Compound  Space group  System  experimental value  Method  Remark  EA [eV]
galena (PbS)  -  (001) surface, thickness t = 5.9 Å  PbS (Fm-3m): electron affinity = 4.6 eV (300 K)  LAK  -  2.4
SnSSe  C2/m  sheet, 3 layers  -  r²SCAN+D3(BJ)  -  5.2
ordered In0.5Ga0.5S  R3m  two-dimensional structure, 2 monolayers  -  HSE06@PBE  doubtful  4.5
Ga3AlN3P(010) surface  Cm  thickness t = 8.3 Å  -  r²SCAN  -  3.6
LiAlO2(001) surface  P41212  thickness t = 7.8 Å  -  LDA  -  2.9
β-cristobalite SiO2  I-42d  (110) surface, 5.3 Å film  SiO2 (amorphous): electron affinity = 0.9 eV (300 K, approximate)  PBEsol  -  3.3
PdSeS  P212121  (010) surface, 8.6 Å film  -  PBEsol  -  4.7
AuInTe2(11-20) surface  P3m1  thickness t = 9.1 Å  -  PBE+D3(BJ)  -  4.2
Cr2Si2Te5S  -  sheet  -  LDA  doubtful  4.9
Pt2S2TeSe  -  sheet  -  PBEsol  doubtful  5.1
In2SbI  P63mc  two-dimensional structure, 3 monolayers  -  PBE+D3(BJ)  doubtful  3.9
InSc2BN4(010) surface  Cm  thickness t = 5.2 Å  -  PBEsol  doubtful: the cells may differ in a second way, such as a distortion that only some of them made, so their differences needn't come from the stated change  3.3